DFT results

Compound & System & Theory & Ionization potential [eV] \\
\hline
(110)-oriented chalcopyrite CuGaSe₂ surface & 5.9 Å slab & DFT-HSE06 & 6.00 \\